Calculated properties

1. ordered In0.5Ga0.5Te [I4/mcm], -1.5% [100] uniaxial strain, lateral dimensions fixed: DFT (LDA) calculated band gap E_g 0.00 eV
2. Cd7S5Se2 [R3m]: DFT-HSE06 calculated band gap E_g 1.65 eV
3. GaNbO4 [F-43m]: DFT-PBEsol calculated band gap E_g 5.12 eV
4. Li2O [Fm-3m], uniaxial [001] strain of +1.5%: DSH calculated band gap E_g 8.89 eV; vs measured: unstrained Li2O (Fm-3m): band gap = 8.0 eV (single crystal)
5. Al2BN2P [Imm2]: HSE12s calculated band gap E_g 1.73 eV
6. ordered ZnS0.5Te0.5 [R3m]: DFT-PBEsol calculated band gap E_g 0.25 eV; vs measured: ZnS0.5Te0.5 (alloy): band gap = 2.36 eV
7. CsH2N [Cm], +2% biaxial strain in the (100) plane, other dimensions held: DFT-HSE06 calculated band gap E_g 3.02 eV
8. N3WY [Cmcm]: optB88-vdW calculated band gap E_g 1.11 eV
9. Ir2Si [Fm-3m]: DFT-PBEsol calculated band gap E_g 0.00 eV
10. V2Ga [I4/mmm], on the lattice of V2Al: r²SCAN+D3(BJ) calculated band gap E_g 0.00 eV
11. Ba3O9Sc2W [P-3m1]: DFT-r2SCAN calculated band gap E_g 2.90 eV
12. PtRu2Y3 [P4/mmm]: DFT-r2SCAN calculated band gap E_g 0.00 eV
13. Cd4P2RbSb [R-3m]: DFT-r2SCAN (remark: doubtful: the gap is so narrow that the bands may be crossed or inverted) calculated band gap E_g 0.09 eV
14. ordered Mg0.5Zn0.5Pt3 [Fm-3m]: DFT (LDA) calculated band gap E_g 0.00 eV
15. PdP2O6 [Pmna], +3% uniaxial strain along [100]: r²SCANh calculated band gap E_g 3.20 eV
16. ordered Sn0.125Si0.875C [P-4m2]: DFT-PBEsol calculated band gap E_g 0.94 eV
17. Ga3AlN3As [P3m1], +1.2% shear strain between [1-100] and [11-20]: DFT-HSE06 calculated band gap E_g 0.00 eV
18. PdRh2 [P-3m1]: SCAN calculated band gap E_g 0.00 eV
19. Ag3Al4Ni [P4/mmm]: DFT-HSE06 calculated band gap E_g 0.00 eV
20. BeKP [P-6m2]: DFT-HSE06 calculated band gap E_g 1.87 eV
21. Cd3HgS3Te [Pmm2]: PBEsol+D3(BJ) calculated band gap E_g 0.00 eV
22. Cu2ZnZrSe4 [I-42m]: DFT-HSE06 calculated band gap E_g 1.80 eV
23. ClI5Rb2Zr [I4mm]: DFT-HSE06 calculated band gap E_g 2.64 eV
24. Cu3ScY2 [P4/mmm]: DFT-HSE06 calculated band gap E_g 0.00 eV
25. NiZnGaAl [F-43m]: HSE12s calculated band gap E_g 0.00 eV
26. SnGe3O4 [Pm]: GW (G0W0 from PBEsol) calculated band gap E_g 1.46 eV
27. GaInNa2S4 [I-4], in the unit cell of Na2InGaSe4: HISS calculated band gap E_g 3.42 eV
28. LiNi7 [Fm-3m]: AM05 calculated band gap E_g 0.00 eV
29. Hf2Ru3Zr [P4/mmm], in the unit cell of ZrTi2Ru3: HSE12s calculated band gap E_g 0.00 eV
30. AlSb [F-43m]: EV93 calculated band gap E_g 1.56 eV; vs measured: band gap = 1.6 eV (sphalerite, 298 K)
31. Al6Nb2Pt3Ta [Cmmm]: DFT-HSE06 calculated band gap E_g 0.00 eV
32. ordered Sn0.125Si0.875 [Amm2]: HISS calculated band gap E_g 0.95 eV